Computed values

Task: estimate the HSE06 on r2SCAN geometries result for R3m InGaZnO₄ with 11.1% of the Ga atoms replaced by Sn (1.4×10²¹ cm⁻³) (crystal with separate Ga and Zn layers, neutral dopants in a periodic supercell, undoped r2SCAN lattice parameters, without SOC) (remark: not checked against measurements).
Answer: VBM shift upon doping, with host-core alignment -0.042 eV, remaining spectral weight at the top of the valence band 96 %, VBM weight on Sn 0.1 %, change in CBM energy due to doping, with the host atom cores as reference -0.330 eV, conduction-band-edge spectral weight after doping 98 % and Sn character at the bottom of the conduction band 5.8 %

Q: What does LAK on r2SCAN geometries give for GaN (P63mc) with Sn on 2.08% of the Ga sites (9.2×10²⁰ cm⁻³) (periodic array of neutral dopants, at the undoped r2SCAN lattice, no spin-orbit coupling) (remark: not checked against measurements)?
A: The VBM shift upon doping, with host-core alignment is -0.034 eV, the remaining spectral weight at the top of the valence band is 99 %, the VBM weight on Sn is 0.2 %, the change in CBM energy due to doping, with the host atom cores as reference is -0.134 eV, the conduction-band-edge spectral weight after doping is 98 % and the Sn character at the bottom of the conduction band is 3.1 %.

Task: estimate the LAK on r2SCAN geometries result for Ge:Bi (Fd-3m, 3.12 at.% substitutional, N_Bi = 1.4×10²¹ cm⁻³) (periodic dopants in the neutral charge state, undoped r2SCAN lattice vectors, spin-orbit effects omitted, bottom of the conduction band taken at L) (remark: not checked against measurements).
Answer: VBM shift upon doping, with host-core alignment -0.054 eV, remaining spectral weight at the top of the valence band 98 %, VBM weight on Bi 4.6 %, change in CBM energy due to doping, with the host atom cores as reference -0.135 eV, conduction-band-edge spectral weight after doping 96 % and Bi character at the bottom of the conduction band 3.8 %

Task: estimate the LAK on r2SCAN geometries result for thallium-doped germanium (Fd-3m) with a substitutional dopant concentration of 6.8×10²⁰ cm⁻³ (1.56 at.%) (periodic dopants in the neutral charge state, undoped r2SCAN lattice vectors, spin-orbit effects omitted, bottom of the conduction band taken at L) (remark: not checked against measurements).
Answer: VBM shift upon doping, with host-core alignment 0.180 eV, remaining spectral weight at the top of the valence band 89 %, VBM weight on Tl 5.0 %, change in CBM energy due to doping, with the host atom cores as reference 0.048 eV, conduction-band-edge spectral weight after doping 96 % and Tl character at the bottom of the conduction band 0.5 %

Task: estimate the LAK on r2SCAN+rVV10 geometries result for 2H-stacked WS₂ (P63/mmc) in which vanadium substitutes for 4.17% of the tungsten atoms (impurity density 7.7×10²⁰ cm⁻³) (ordered uncharged dopants in a bulk layered crystal, r2SCAN+rVV10-optimized lattice of the undoped material, spin-orbit effects ignored) (remark: not checked against measurements).
Answer: VBM shift upon doping, with host-core alignment 0.099 eV, remaining spectral weight at the top of the valence band 97 %, VBM weight on V 7.9 %, change in CBM energy due to doping, with the host atom cores as reference 0.038 eV, conduction-band-edge spectral weight after doping 98 % and V character at the bottom of the conduction band 2.9 %

Task: estimate the TASK on r2SCAN geometries result for tungsten-doped In₂O₃ (Ia-3) with [W_In] = 1.9×10²¹ cm⁻³ (6.25% of that sublattice) (charge-neutral periodic doping, site bonded to 6 oxygen atoms, cell fixed to the undoped r2SCAN lattice, dopant site symmetry 2, no spin-orbit interaction) (remark: not checked against measurements; another form is close in energy, and other methods may prefer it).
Answer: VBM shift upon doping, with host-core alignment -0.128 eV, remaining spectral weight at the top of the valence band 88 %, VBM weight on W 0.2 %, exchange splitting of the valence band maximum (minority minus majority spin) 0.012 eV, change in CBM energy due to doping, with the host atom cores as reference -0.030 eV and conduction-band-edge spectral weight after doping 94 %

Task: estimate the LAK on r2SCAN geometries result for SiGe (space group F-43m) doped with 7.3×10²⁰ cm⁻³ N occupying 3.12% of the Ge sublattice (ordered alloy, neutral dopants in a periodic supercell, undoped r2SCAN lattice parameters, 3m site symmetry, without SOC) (remark: not checked against measurements).
Answer: VBM shift upon doping, with host-core alignment -0.041 eV, remaining spectral weight at the top of the valence band 89 %, VBM weight on N 1.5 % and exchange splitting of the valence band maximum (minority minus majority spin) -0.016 eV

Q: What does DFT-r2SCAN give for R3m InGaZnO₄ with 11.1% of the In atoms replaced by Zr (1.4×10²¹ cm⁻³) (crystal with separate Ga and Zn layers, neutral dopants in a periodic supercell, undoped r2SCAN lattice parameters, without SOC) (remark: not checked against measurements)?
A: The VBM shift upon doping, with host-core alignment is -0.005 eV, the remaining spectral weight at the top of the valence band is 98 %, the VBM weight on Zr is 0.0 %, the change in CBM energy due to doping, with the host atom cores as reference is 0.071 eV, the conduction-band-edge spectral weight after doping is 97 % and the Zr character at the bottom of the conduction band is 0.8 %.